Computed values

When intermetallic WTaPd4 [P4/mmm, tetragonal] is calculated with WC, the electronic DOS in a window of about ±0.2 eV centered on the Fermi energy is 0.728 states/eV per atom.

We ran r2SCAN on Au2GeSSe2 [Cmc21, orthorhombic] and found that its E_form is -0.18 eV atom⁻¹.

When Sn2GeSi [P-4m2] is calculated with PET-OMAD-S (machine-learned potential), the Voigt–Reuss–Hill shear modulus is 27.50 GPa, the Young's modulus (Voigt–Reuss–Hill average) is 70.54 GPa, the C11 is 95.54 GPa, the C12 is 25.35 GPa, the C13 is 41.44 GPa and the C33 is 78.91 GPa.

When intermetallic Ag4Al3 [Immm, orthorhombic] (+1% (001) biaxial strain) is calculated with PBEsol (remark: without LO-TO splitting), the maximum zone-center phonon frequency (no LO-TO splitting) is 289 cm⁻¹.

When NaO3At [R3c, rhombohedral] is calculated with PBEsol, the C33 is 73.88 GPa, the C44 is 30.34 GPa, the highest Gamma-point phonon wavenumber of the calculated cell is 671.7 cm⁻¹, the Poisson's ratio (Voigt–Reuss–Hill average) is 0.267, the longitudinal wave speed cL in a polycrystal is 3.922 km/s and the speed of sound (shear waves, polycrystal) is 2.211 km/s.

When half-Heusler MgAuSn [F-43m] is calculated with LDA (remark: without LO-TO splitting), the maximum zone-center phonon frequency (no LO-TO splitting) is 215 cm⁻¹.

When intermetallic MoRu3 [P63/mmc, hexagonal] (same cell size and shape as MoCo3) is calculated with PBEsol, the electronic DOS in a window of about ±0.2 eV centered on the Fermi energy is 0.721 states/eV per atom.

When the lithium barium selenide Li2BaSe2 [P-3m1, trigonal] is calculated with PET-OMat-S (machine-learned potential), the lowest optical phonon frequency at Γ (imaginary shown as negative) is 93.86 cm⁻¹.